{"formula": "CuAu-ordered InGaSb₂", "case": "+2% uniaxial strain along [110]", "measured": "unstrained Ga0.5In0.5Sb (alloy, F-43m): band gap = 0.34 eV", "xc": "GGA-PBE", "calculated bandgap energy [eV]": 0.00}
{"formula": "Co₂NiCu", "sg": "Pmm2", "case": "-3.6% biaxial strain in the (001) plane", "xc": "EAM (force field)", "V/N [Å³ per atom]": 10.8}
{"formula": "chalcopyrite silver indium telluride", "xc": "GGA-PBE", "E − E(R3m) [meV atom⁻¹]": -50.72}
{"formula": "Ni₃Ir", "sg": "Pmm2", "case": "on the lattice of Ru3Ir", "xc": "AM05", "calculated bandgap energy [eV]": 0.00}
{"formula": "BiSb3Te6", "case": "sheet, +0.5% biaxial strain in its plane", "xc": "GGA-PBEsol", "strain energy [meV atom⁻¹]": 0.240, "mean in-plane stress (σxx + σyy)/2 (negative in compression) [N/m]": 0.376}
{"formula": "InLiO", "sg": "P4/mmm", "xc": "SevenNet-l3i5 (machine-learned potential)", "elastic stiffness constant C44 [GPa]": 37.44}
{"formula": "BaSrZr2O6", "sg": "P4/mmm", "xc": "LDA", "formation energy per atom [eV/atom]": -3.69}
{"formula": "Cd₂SeTe", "sg": "P4/mmm", "case": "on the lattice of Sn2SeTe", "xc": "LDA", "calculated bandgap energy [eV]": 0.00}